First-principles data

PBEsol on HSE06 geometries gives F at the O position (F(O)) in o-hafnium oxide in Pca2₁ (charge 0, spin 1/2, on the O site with 3 Hf at a mean 2.10 Å, about C1 symmetry, nucleus: Hf with 7 O at 2.06 to 2.22 Å, 3.38 Å from the atom with the most spin) (remark: hardly checked against measurements for such a metal; this charge is never the stable one; the electron may be partly the host's own; the orbital term is left out, and may be large; the isotropic part lacks core polarization) a ¹⁷⁷Hf Fermi contact hyperfine interaction of 28.8 MHz and a ¹⁷⁷Hf anisotropic hyperfine parameter b (A∥ = a + 2b) of -1.16 MHz.